First-principles data

## NH4I7 (No. 160), spin-restricted
DFT-r2SCAN results
density: 3.45 g/cm³
cohesive energy per atom: 2.15 eV atom⁻¹